DFT results

With optB88-vdW//rev-vdW-DF2, we obtain for *Al(CH3)F2 → *Al(CH3)F + *F over Ru(0001) (remark: the same calculation in rev-vdW-DF2 missed its lab check) a barrier height from the adsorbed reactant to the transition state of 1.00 eV and an E_TS relative to the gas-phase reactant of -0.46 eV. Calculations on the reaction Mo(EtCp)2* → Mo(EtCp)* + (EtCp)* on Mo(110) with optB88-vdW//rev-vdW-DF2 (remark: the same calculation in rev-vdW-DF2 missed its lab check) yield a barrier height from the adsorbed reactant to the transition state of 0.37 eV. Calculations on *CH3CHCH2 → *CH2CHCH2 + *H over Rh(111) with RPBE//rev-vdW-DF2 yield a barrier height from the adsorbed reactant to the transition state of 0.51 eV and an E_TS relative to the gas-phase reactant of 0.22 eV. Calculations on the reaction BH2OC(CH3)(CHC(CH3)(O))* → BHOC(CH3)(CHC(CH3)(O))* + H* on Ir(111) with optB88-vdW//rev-vdW-DF2 (remark: the same calculation in rev-vdW-DF2 missed its lab check; the barrier may be far too high, as the path may not begin at the reactant's lowest pose; an earlier saddle may be higher) yield a barrier height from the adsorbed reactant to the transition state of 0.29 eV and an E_TS relative to the gas-phase reactant of -1.60 eV.